Simulation summary

compound & space group & system & theory & remark & result & measured \\
\hline
Ag4LiZn3 & #229 & - & PBEsol & - & density of states N(E) averaged over approximately EF ± 0.4 eV 0.286 states/eV per atom & - \\
Cu2Ag4GaSn & #38 & - & LDA & - & density of states N(E) averaged over approximately EF ± 0.4 eV 0.299 states/eV per atom & - \\
hexagonal PtSn & - & substitutional Ag on the Pt site, 6.25% Ag doping & TPSS & - & density of states N(E) averaged over approximately EF ± 0.4 eV 0.389 states/eV per atom & - \\
RuPtAl2 & Fm-3m & Ga substituting for Al, 25% Ga & r2SCAN & - & density of states N(E) averaged over approximately EF ± 0.4 eV 0.339 states/eV per atom & - \\
rock-salt TiN & - & - & LDA & - & density of states N(E) averaged over approximately EF ± 0.4 eV 0.392 states/eV per atom & - \\
HfZrCN & R3m & Pb substituting for Hf, 1 in 7 & PBEsol & - & density of states N(E) averaged over approximately EF ± 0.4 eV 0.250 states/eV per atom & - \\
SrFe2As2 & #139 & neutral As-on-Fe antisite defect, simulation box of 25 atoms & r2SCAN+rVV10 & - & density of states N(E) averaged over approximately EF ± 0.4 eV 0.683 states/eV per atom; DOS spin polarization near EF -37.11 %; total spin moment ms of the cell 22.52 μB; maximum site-projected spin moment 2.654 μB & - \\
MoGeSi & #107 & - & rev-vdW-DF2 & - & density of states N(E) averaged over approximately EF ± 0.4 eV 0.177 states/eV per atom & - \\
Ca2Mg2HfScGe4 & #38 & - & PBE & - & density of states N(E) averaged over approximately EF ± 0.4 eV 0.364 states/eV per atom & - \\
ZrN & #194 & substitutional P on the N site, 5.56% P doping & LDA & - & density of states N(E) averaged over approximately EF ± 0.4 eV 0.278 states/eV per atom & - \\
Ti2CuAl & Pmmm & neutral Al-on-Cu antisite, 32-atom cell & PBEsol & - & density of states N(E) averaged over approximately EF ± 0.4 eV 0.905 states/eV per atom & - \\
filled skutterudite LaFe4P12 & - & - & r2SCAN & - & density of states N(E) averaged over approximately EF ± 0.4 eV 0.298 states/eV per atom & - \\
In4GaSb5 & #160 & substitutional Te on the Sb site (site 3 of 5), 5% Te doping & r2SCAN & - & density of states N(E) averaged over approximately EF ± 0.4 eV 0.088 states/eV per atom & - \\
hexagonal ReB2 & - & neutral interstitial O, simulation box of 54 atoms & PBEsol & - & density of states N(E) averaged over approximately EF ± 0.4 eV 0.205 states/eV per atom & - \\
HfTa2C3 & #139 & - & WC & - & density of states N(E) averaged over approximately EF ± 0.4 eV 0.292 states/eV per atom & - \\
WSiC2 & #156 & neutral Si-on-W antisite defect (site 1 of 2), simulation box of 32 atoms & rSCAN & - & density of states N(E) averaged over approximately EF ± 0.4 eV 0.286 states/eV per atom & - \\
cubic Heusler Mn3Ge & #225 & - & PBEsol & doubtful & density of states N(E) averaged over approximately EF ± 0.4 eV 0.776 states/eV per atom; DOS spin polarization near EF 77.19 %; maximum site-projected spin moment 2.575 μB & Mn3Ge (hexagonal, P63/mmc): ordered moment = 2 μB (for Mn, neutron diffraction) \\
orthorhombic PtSi & #62 & substitutional Ge on the Si site, 12.5% Ge doping & PBEsol & - & density of states N(E) averaged over approximately EF ± 0.4 eV 0.243 states/eV per atom & - \\
CuS2 & #205 & - & LDA & - & density of states N(E) averaged over approximately EF ± 0.4 eV 0.458 states/eV per atom & - \\
fluorite-type AuIn2 & - & substitutional Ag on the Au site, 25% Ag doping & PW91 & - & density of states N(E) averaged over approximately EF ± 0.4 eV 0.327 states/eV per atom & - \\
ZrRuP & #62 & substitutional O on the P site, 25% O doping & revPBE & - & density of states N(E) averaged over approximately EF ± 0.4 eV 0.627 states/eV per atom & - \\
HfZr7N8 & #12 & - & r2SCAN+D3(BJ)-ATM & - & density of states N(E) averaged over approximately EF ± 0.4 eV 0.336 states/eV per atom & - \\
NbS2 & #194 & neutral Nb-site vacancy, simulation box of 24 atoms & optB86b-vdW & - & density of states N(E) averaged over approximately EF ± 0.4 eV 0.611 states/eV per atom & - \\
HfNbC2 & #166 & substitutional B on the C site, sublattice concentration 1/14 & PBE & - & density of states N(E) averaged over approximately EF ± 0.4 eV 0.307 states/eV per atom & - \\